At the rSCAN level, LaW$_{17}$C$_{18}$ in R3m, #160 shows a density of states N(E) averaged over approximately E$_F$ ± 0.4 eV of 0.285 states/eV per atom.
At the PET-OMAD-S (machine-learned potential) level, La$_4$AgAuSi$_4$ in Cm, #8 shows an atomic volume of 23 Å^3/atom.
According to LDA, AlVNb2O8 in Cm has a net magnetic moment μ of 0.2 μB/atom.
According to HSE06, As substituting for S (site 2 of 2) in a sheet of Mo2S2SeTe (25% As) has a computed widest DOS gap near the Fermi level E$_F$ of 1.214 eV and a computed electronic gap between occupied and empty levels of 0.000 eV.
According to PET-OMat-S (machine-learned potential), a neutral Mg-on-Zr antisite (next to 1 Mg, 12 Ni and 3 Zr) in MgZr3Ni8 in Cm (36-atom cell, from the pure elements) has an energy of formation of 0.6 eV.
At the HSE06 level, the NbCo$_2$Ga(1 1 0) surface in Fm-3m, #225 (4.2 Å slab) shows a density of states N(E) averaged over approximately E$_F$ ± 0.2 eV of 0.149 states/eV per atom, an electron spin polarization in an energy window around E$_F$ of -0.30 % and a max. atomic spin moment m$_s$ of 1.575 μ_B.
At the PBEsol level, VFe$_6$Ir in P4/mmm, #123 (remark: doubtful) shows a density of states N(E) averaged over approximately E$_F$ ± 0.4 eV of 0.870 states/eV per atom, an electron spin polarization in an energy window around E$_F$ of -10.85 % and a max. atomic spin moment m$_s$ of 2.554 μ_B.
At the DSH level, the point defect $\mathrm{Hf_{Y}}$ in perovskite YScO$_3$ (sublattice concentration 1/8) shows a computed widest DOS gap near the Fermi level E$_F$ of 5.491 eV, a computed electronic gap between occupied and empty levels of 1.946 eV, a total spin moment per cell of 1 μ_B and a max. atomic spin moment m$_s$ of 0.258 μ_B. In experiments on YScO3 (amorphous), the band gap is 6.0 eV (film).
According to MACE-MPA-0 (machine-learned potential), the InAuAs$_2$(0 1 0) surface in C2/m, #12 (7.4 Å slab) has a surface energy γ of 0.5 J/m2.
At the PET-MAD-S 1.6 (machine-learned potential) level, MgBeSn$_2$As$_4$ in I-4, #82 shows a G$_{Hill}$ of 31.12 GPa, a Hill-averaged Young's modulus of 78.99 GPa, a second-order elastic constant C$_{11}$ of 82.52 GPa, a second-order elastic constant C$_{12}$ of 42.81 GPa, a second-order elastic constant C$_{13}$ of 43.67 GPa and a second-order elastic constant C$_{33}$ of 88.44 GPa.
At the PBEsol+DMFT level, NbCoSi in F-43m, #216 shows a computed E$_g$ of 0.8 eV.
At the HSE06 level, In2AsSb in C2/m (remark: doubtful: it includes the strain energy of another functional's geometry) shows a formation enthalpy of 0.0 eV atom⁻¹.